DFT results

[GGA-PBEsol] Sc₃P (Pnma, no. 62), (010) face, 8.3 Å film: work function = 3.3 eV
[v2-sregTM] Zn3In (Cmcm), (001) surface, 8.4 Å film: work function = 4.4 eV
[SCAN+rVV10] YAg₈ (I4/mmm, no. 139), (110) face, 12.4 Å film: work function = 4.2 eV
[GGA-PBEsol] VCr₂Mn (I4/mmm, no. 139), (100) face, 8.0 Å film: work function = 4.9 eV
[GGA-PBEsol] FePtPdNi (R3m, no. 160), (112̄0) face, 8.0 Å film: work function = 4.8 eV
[LDA] TaNbWMo (P4mm, no. 99), (110) face, 4.5 Å film: work function = 4.8 eV
[HSE] Hf₄TiC₂N₃ (Immm, no. 71), (010) face, 9.0 Å film: work function = 2.6 eV
[r²SCAN] Ni₄CuAl₅ (P4/mmm, no. 123), (110) face, 8.2 Å film: work function = 4.8 eV
[LDA] FePt₃Ni₄ (Immm, no. 71), (010) face, 3.7 Å film: work function = 5.2 eV
[r²SCAN] YRu₂Ge₂ (I4/mmm, no. 139), (100) face, 6.3 Å film: work function = 4.4 eV
[GGA-PBEsol] Fe₃CoNi₃ (R3m, no. 160), (112̄0) face, 4.9 Å film: work function = 4.4 eV
[LDA] AuCu3-type YSn₃, (111) face, 10.7 Å film: work function = 4.2 eV